| crystal | case | theory | remark | result |
|---|---|---|---|---|
| added potassium atom in sp²-hybridized amorphous BN | charge state q = +1, electron chemical potential at midgap, average over the cells' most stable sites | PBEsol on r²SCAN geometries | not checked against measurements; the glass is a bond-switching model; the guest binds to a flaw of the glass in some cells; the glass settled further in some cells; this method may prefer other sites | solution energy (against bulk K) -2.10 eV; solution energy (against a free K atom) -3.02 eV |
| added copper atom in amorphous SiOₓ at x = 1.75 | charge state q = -1, electron chemical potential at midgap, average over the cells' most stable sites | r²SCAN+rVV10 on r²SCAN geometries | not checked against measurements; the glass is a bond-switching model | solution energy (against bulk Cu) 3.75 eV; solution energy (against a free Cu atom) -0.39 eV |